Calculated properties

crystal & space group & case & method & remark & ¹³⁹La isotropic hyperfine coupling constant [MHz] & anisotropic ¹³⁹La hyperfine coupling constant b (A∥ = a + 2b) [MHz] \\
\hline
hexagonal La2O3 & P-3m1 & N on O's site next to Si on La's site, charge -1, spin 1/2, on the O site with 4 La at a mean 2.39 Å, about C1 symmetry, nucleus: La with 7 O at 2.33 to 2.85 Å, 3.76 Å from the atom with the most spin & r²SCAN on HSE06 geometries & this charge is never the stable one; the cell is far too small for this state; the isotropic part lacks core polarization & 56.8 & 5.23 \\